Computed values

At the RPBE//r2SCAN+rVV10 level, the reaction O-Hf(C5H5)(NMe2)2* + H2O → O-Hf(C5H5)(NMe2)(OH)* + HNMe2 (co-reactant's ligand exchange; following O-H* + HfCp(NMe2)3 → O-Hf(C5H5)(NMe2)2* + HNMe2; the grafted Hf is bonded to two O of the surface) on non-crystalline InGaZnO$_{4}$ with 6.9 surface OH per nm² (1.16 nm² simulation cell) (remark: r2SCAN+rVV10 missed its lab check on barriers; a higher saddle may lie on the way; a lower path may exist; one patch of a glass that a learned potential made; the saddle may be that of another motion) shows an energy barrier measured from the adsorbed state of 0.40 eV, a saddle-point energy relative to the separated reactants of 0.12 eV and a backward barrier from the adsorbed products of 0.68 eV.
According to RPBE//r2SCAN+rVV10, the reaction Al* + 3 F* + 2 Ga(NMe2)3(g) → Al vacancy + AlF(NMe2)2(g) + 2 GaF(NMe2)2(g) at a top Al atom (originally bonded to 6 F) on sixfold-coordinated site on the α-AlF$_{3}$ (01-12) surface (in-plane supercell area: 1.92 nm2) (remark: r2SCAN+rVV10 missed its lab check on which materials etch) has an overall energy of reaction per atom etched of 3.60 eV.
At the DD-r2SCAN level, Nb on Cd's site in zinc-blende CdTe in F-43m (net spin 1 μB at charge +2 and 2 μB at charge +1) shows a (2+/+) charge transition level above the VBM of 0.16 eV and a (2+/+) charge transition level below the CBM of 1.64 eV.
At the PBEsol on r2SCAN geometries level, Ge diffusion via vacancies in purple plague in Fm-3m (substitutional on the Al site, paired with V_Al) (remark: not checked against measurements; activation energies built on it missed their lab check) shows an E$_{m}$ (3D) of 0.99 eV and a highest saddle-point energy for solute jumps, relative to the most stable solute–vacancy pair of 0.99 eV.
At the rev-vdW-DF2 level, the reaction cyclo[CCHCHCHCH]* → CHCHCHCHC* on Al/Cu-terminated η2-CuAl(001) (axes b < c < a) (remark: this method missed its lab check) shows a transition-state energy relative to the adsorbed reactant of 2.42 eV.
At the PBEsol on HSE06 geometries level, a F interstitial defect neighboring a substitutional F impurity at the O site (F$_{i}$–F$_{O}$) in monoclinic zirconia in P2$_{1}$/c (charge -1, spin 1/2, on the O site with 3 Zr at a mean 2.09 Å, about C1 symmetry, nucleus: Zr with 7 O at 2.07 to 2.32 Å, 3.37 Å from the atom with the most spin) (remark: hardly checked against measurements for such a metal; the orbital term is left out, and may be large; the isotropic part lacks core polarization) shows an anisotropic component (A∥ − A$_{iso}$)/2 of the ⁹¹Zr hyperfine tensor of 3.11 MHz.
According to LAK on r2SCAN+rVV10 geometries, 2H-MoSe$_{2}$:F (P63/mmc, 6.25% Se-site substitution, [F] = 2.0×10²¹ cm⁻³) (bulk, supercell with neutral dopants, fixed undoped r2SCAN+rVV10 lattice, Wyckoff site symmetry m, spin-orbit coupling omitted) (remark: not checked against measurements; another form is close in energy, and other methods may prefer it; other states lie between the host-like edges) has a calculated doping-induced band gap change between the host-like band edges of 0.045 eV.
At the HSE06 on r2SCAN geometries level, an O atom (bonded to 3 In; 2.53 Å from the defect) at an O vacancy (charge +2; the missing O was bonded to 2 In and 2 Zn; nearest metals Zn at 2.1 Å, Zn at 2.2 Å, In at 2.3 Å, In at 2.8 Å and In at 3.3 Å) in amorphous In-Zn oxide (In:Zn = 1:1) (remark: such values missed their lab check; a learned potential made the glass) shows a ¹⁷O QCC (C_Q) of 4.33 MHz.